First-principles data

compound	symmetry	measured	theory	ΔH$_f$ [eV per atom]
P$_2$O$_5$	Fdd2	formation enthalpy = -3096 kJ/mol for P4O10, or -2.292 eV/atom (orthorhombic, 298 K)	SevenNet-l3i5+D3(BJ) (machine-learned potential)	-1.98